According to LDA, a 5-layer stack of WSe2 in AbA BcB AbA BcB CbC stacking (stacking sequence read from the bottom up, capital letters denote anions) (remark: not checked against measurements) has a vacuum-aligned VBM (upper-side vacuum) of -5.091 eV and a vacuum-aligned CBM (top-side vacuum reference) of -4.117 eV.
According to LDA, a 4-layer stack of BN in Ab Ca Ac Ca stacking (stacking sequence read from the bottom up, capital letters denote anions) (remark: not checked against measurements) has a vacuum-aligned VBM (upper-side vacuum) of -6.126 eV and a vacuum-aligned CBM (top-side vacuum reference) of -1.990 eV.
At the rev-vdW-DF2 with spin-orbit coupling level, a 3-layer stack of α-In2Se3 (fourfold side down) in AbBcA CbBaC AbBcA stacking (stacking sequence read from the bottom up, capital letters denote anions) (remark: not checked against measurements; rough, as the gap is nearly or fully closed) shows a valence band maximum at 0.30 of the way from Γ to M relative to the upper vacuum level of -6.456 eV, a projected weight of the highest-energy valence band state on layer 1 from the bottom of 0.00 %, a projected weight of the highest-energy valence band state on layer 2 from the bottom of 0.00 %, a projected weight of the highest-energy valence band state on layer 3 from the bottom of 100 %, a conduction-band minimum (CBM) located 0.15 of the way from Γ to K, measured from the upper-surface vacuum level of -6.518 eV and a CBM weight on layer 1 from the bottom of 34 %.
According to rev-vdW-DF2 with spin-orbit coupling, 2L SnS2 with antiparallel AbC-AcB stacking order (P = 1 GPa along the layer normal, ABC notation starting at the bottom, uppercase for anion sites) (remark: not checked against measurements) has an E_VBM − E_vac (top-side vacuum, k at 0.45 of Γ→K) of -6.860 eV, a projected weight of the highest-energy valence band state on layer 1 from the bottom of 50 %, a projected weight of the highest-energy valence band state on layer 2 from the bottom of 50 %, an E_CBM at M w.r.t. the vacuum above the top surface of -5.533 eV, a CBM weight on layer 1 from the bottom of 33 % and a CBM weight on layer 2 from the bottom of 67 %.
At the HSE06 on r2SCAN+rVV10 geometries level, a 3-layer stack of GaS in AbbA CaaC AccA stacking (sites lettered from the bottom, anions in capitals) (remark: not checked against measurements) shows a valence band maximum at 0.12 of the way from Γ to M relative to the upper vacuum level of -6.353 eV, a projected weight of the highest-energy valence band state on layer 1 from the bottom of 25 %, a projected weight of the highest-energy valence band state on layer 2 from the bottom of 52 %, a projected weight of the highest-energy valence band state on layer 3 from the bottom of 23 %, an E_CBM at M w.r.t. the vacuum above the top surface of -3.705 eV and a CBM weight on layer 1 from the bottom of 16 %.
According to rev-vdW-DF2, R-stacked bilayer H-MoTe2 in the AbA BcB configuration (biaxial strain of -4%, stacking sequence read from the bottom up, capital letters denote anions) (remark: not checked against measurements) has a vacuum-aligned VBM (upper-side vacuum) of -4.764 eV and a vacuum-aligned CBM (top-side vacuum reference) of -4.091 eV.
According to HSE06 on r2SCAN+rVV10 geometries, monolayer GaS on a polar monolayer of α-In2Se3-type Ga2S3 (1×1 on 1×1 cells, the polar layer strained to fit, the polar layer's dipole away from GaS, which lies on its sixfold side) (remark: not checked against measurements) has an E_VBM − E_vac (top-side vacuum, k at 0.25 of Γ→K) of -6.719 eV, a projected weight of the highest-energy valence band state on layer 1 from the bottom of 8 %, a projected weight of the highest-energy valence band state on layer 2 from the bottom of 92 %, an E_CBM at M w.r.t. the vacuum above the top surface of -4.734 eV, a CBM weight on layer 1 from the bottom of 98 % and a CBM weight on layer 2 from the bottom of 2 %.
At the HSE06 on r2SCAN+rVV10 geometries level, a stack of MoS2, WS2 and WS2 (bottom to top) in AbA BaB CbC stacking (sites labeled bottom to top, uppercase for anions and lowercase for cations, strained to the same lattice parameter) (remark: not checked against measurements) shows an energy of the valence band top at the Gamma point measured from the vacuum level above of -5.602 eV, a projected weight of the highest-energy valence band state on layer 1 from the bottom of 13 %, a projected weight of the highest-energy valence band state on layer 2 from the bottom of 62 %, a projected weight of the highest-energy valence band state on layer 3 from the bottom of 25 %, a CBM at K vs. vacuum (top surface) of -4.151 eV and a CBM weight on layer 1 from the bottom of 100 %.